Li2CdSiSe2Te2 (C2, no. 5) / HSE06 hybrid DFT / ΔEf -0.8 eV atom⁻¹
NaLi2F3 (I4/mmm, no. 139) / PET-MAD-S 1.6 (machine-learned potential) / ΔEf -3.0 eV atom⁻¹
V4AuGa (Cmmm) / AM05 (remark: doubtful: it includes the strain energy of another functional's geometry) / ΔEf -0.1 eV atom⁻¹
B4NP2As (R3m, no. 160) / r2SCAN meta-GGA / ΔEf -0.2 eV atom⁻¹
ZnSnTe2 (R-3m, no. 166) / LDA+SOC / ΔEf -0.2 eV atom⁻¹
BaLaPt2Bi2 (P-3m1) / revTPSS (remark: doubtful: it includes the strain energy of another functional's geometry) / ΔEf -0.8 eV atom⁻¹
InAl5P6 (C222, no. 21) / PET-OMAD-S (machine-learned potential) / ΔEf -0.5 eV atom⁻¹
La4Lu2O9 (P3m1, no. 156) / r2SCAN meta-GGA / ΔEf -3.7 eV atom⁻¹
Mo2PtCu (Pmm2) / LAK (remark: doubtful: it includes the strain energy of another functional's geometry) / ΔEf 0.0 eV atom⁻¹
Mo2TaVC4 (R-3m) / MACE-MPA-0 (machine-learned potential) / ΔEf -0.2 eV atom⁻¹
HfZrSe10 (Amm2, no. 38) / SCAN+rVV10 / ΔEf -0.8 eV atom⁻¹
CsLiS2 (Imm2) / SevenNet-0 (machine-learned potential) / ΔEf -0.9 eV atom⁻¹